Simulation summary

Formula; Space group; Case; Functional; Remark; Result
Tl3YS3; P21/m; -; r²SCAN+rVV10; -; "calculated smallest valence-to-conduction band separation at the same k-point 2.01 eV; calculated band gap including spin-orbit coupling 1.12 eV"
beta-gallium(III) oxide; C2/m, No. 12; Be atom occupying a Ga lattice site neighboring a Be atom occupying a Ga lattice site; HSE06; shallow levels aren't counted; lowest stable charge state q_min -2 e